Computed values

Formula  Symmetry  Functional  Result
Ra4AsP3H4  R3m  DFT (r2SCAN)  lattice parameter a 10.23 Å; unit-cell parameter c 10.99 Å; ρ_calc 5.385 g/cm3; mean distance to the closest neighbouring atom 1.965 Å
trigonal Sb3AlN3P  P3m1  hybrid DFT (HSE06)  calculated minimum vertical band gap 0.684 eV